[PBEsol] WC-type MoN (space group P-6m2), (11-20) surface, 12.8 Å film: work function = 4.37 eV [experimental value: MoN (phase not stated): work function 5.33 eV (capacitor top electrode material)]
[PBE+D3(BJ)] ZrSnS4 (space group P3m1): lattice constant a = 3.654 Å, lattice constant c = 11.61 Å
[PBEsol] Li2Pt3B (space group P4332), (001) surface, 10.1 Å film: surface energy = 1.65 J/m2
[HSE06] Zn2PBr (space group R3m): theoretical smallest direct gap = 0.808 eV
[r2SCAN] InGaMgO4 (space group R3m), (11-20) facet, 8.4-Å-thick slab: electron affinity = 3.84 eV
[MACE-MPA-0 (machine-learned potential)] ordered PdTe0.75S1.25 (space group R3): shear modulus (Hill average) = 14.80 GPa, Young's modulus (Hill average) = 41.06 GPa, highest zone-centre vibration of the computed cell = 419.4 cm⁻¹
[PBE+D3] Ge2SiN4 (space group Imma), Al substitutional on Ge (6-fold site), substitution level 1/8 (remark: doubtful: it includes the strain energy of another functional's geometry): substitution energy = -1.71 eV
[r2SCAN] CaCu5-type YCu5, neutral Cu vacancy (8-fold site), 36-atom host supercell: mean outward shift of the defect site's first shell of neighbours = -0.021 Å, largest shift of a host atom = 0.032 Å
[rSCAN] orthorhombic CaH2, neutral Ca vacancy, Ca-rich limit, 24-atom supercell (remark: doubtful: it includes the strain energy of another functional's geometry): formation energy = 4.08 eV
[PBE] HfZr2Ti3H6 (space group Pm): volume = 11.5 Å³/atom
[r2SCAN] MgCdS2O8 (space group Amm2): volume = 11.8 Å³/atom
[LDA] fluorite CdF2 (space group Fm-3m), (110) surface, 5.6 Å film: electron affinity = 4.63 eV [experimental value: CdF2 (fluorite, Fm-3m): electron affinity 4 eV (single crystal, photoemission yield)]
[SevenNet-l3i5 (machine-learned potential)] ScV2N2Br (space group P-6m2): volume = 13.8 Å³/atom
[PBEsol] MgHg2, (001)-oriented slab, approximately 14 Å thick, indexed in the ordered unit cell, with Pb on the outermost Hg sites: theoretical band gap = 0.00 eV
[PBE] ordered Cs0.5K0.5F (space group P4/mmm), (110) facet, 8.8-Å-thick slab: electron affinity = 0.83 eV
[rev-vdW-DF2] LiSbTe2 (space group P-42_1m), (100) facet, 14.6-Å-thick slab (remark: doubtful: it includes the strain energy of another functional's geometry): surface energy = 0.28 J/m2
[PBE] β-Sn3N4 (space group P63/m), neutral Li interstitial, 28-atom cell: largest shift of a host atom = 0.586 Å
[PBEsol] hexagonal-diamond Ge (space group P6_3/mmc), (10-10) facet, film thickness: 10.4 Å, termination: H: ionization potential = 4.28 eV
[PBE+D3(BJ)] Zn2NCl (space group R3m), two-dimensional (2D) nanosheet, layer count 1 (remark: doubtful): electron affinity = 3.54 eV
[r2SCAN] Ga2NAs (space group Pmn2_1), (100) facet, 3.6-Å-thick slab: ionization potential = 5.74 eV
[PBE+D3(BJ)] ZrMoS4 (space group P-6m2), neutral Zr-on-Mo antisite, 24-atom cell: mean outward shift of the defect site's first shell of neighbours = 0.089 Å, largest shift of a host atom = 0.095 Å
[r2SCAN] Pd7Ga3 (space group C2/m), (010) facet, 4.1-Å-thick slab (remark: doubtful: it includes the strain energy of another functional's geometry): surface energy = 1.53 J/m2
[BKS (force field)] moganite (SiO2) (space group C2/c), (001) facet, 10.3-Å-thick slab (remark: doubtful): surface energy = 3.07 J/m2 [experimental value: SiO2 (phase not stated): mean surface energy 0.307 J/m² (silica)]
[PBEsol] MnS (space group R-3m), neutral N interstitial defect, 28-atom host supercell: theoretical gap between filled and empty levels = 0.000 eV